compound & functional & density-of-states mass of the electrons [mₑ] & density-of-states mass of the holes [mₑ] \\
\hline
spinel Lu$_2$CdSe$_4$ & r2SCAN+rVV10, without spin-orbit coupling, at 300 K & 0.20 & 1.91 \\